DFT results

Cr3Ge5O16 (Imm2) was studied in r²SCAN+U, where its ΔE_f equals -1.95 eV per atom. CoO(OH) (Cm) was studied in r²SCAN+U, where its ΔE_f equals -1.18 eV per atom.